Simulation summary

## Cu2O(111) (clean surface), B atom (in B2H6; bonded to 3 H, and to O of the surface) of reacted B2H6 (rearranged), adsorbed at a surface density of 0.81 × 10¹⁴ per cm²
HSE06 ΔSCF on r2SCAN+rVV10 geometries results
remark: not checked against measurements; another termination may be more stable; the surface is metastable, as it has a lower form; includes a rearrangement of the slab; other products may be lower; less sure, as electrons probably drifted into a level that the hole pulls down
B 1s core-level shift (CLS) from the line of B with bonds to 4 H and to B in gas-phase B2H6: -1.63 eV

## hexagonal BN, boron-aluminum pair (B(N)–Al(B)), at the measured lattice, charge 0, atom: B with 2 B at 1.56 Å and 1 Al at 2.09 Å, part of the defect
r2SCAN ΔSCF results
remark: such values missed their lab check, which had only other elements
B 1s core-level binding energy shift from the defect-free crystal: -2.93 eV
initial-state contribution to the B 1s core-level shift relative to the perfect crystal: -1.87 eV
final-state contribution to the B 1s core-level shift relative to the perfect crystal: -1.06 eV

## wurtzite BeO (space group #186), boron-boron pair (B(Be)–B(Be)), charge 0, atom: B with 3 O at 1.40 to 1.64 Å and 1 B at 1.73 Å, part of the defect
HSE06 ΔSCF on r2SCAN geometries results
remark: such values missed their lab check, which had only other elements
B 1s binding energy minus that of boron substituting for beryllium in charge state +1: -3.29 eV

## β-Si3N4(10-10) with 4.5 NH2 and 4.5 NH per nm², B atom (bonded to 3 Cl, and to N of the surface) of intact adsorbed BCl3, coverage 0.76 per nm²
HSE06 ΔSCF on r2SCAN+rVV10 geometries results
remark: not checked against measurements
B 1s binding energy shift relative to B bonded to 3 Cl in gas-phase BCl3: -2.98 eV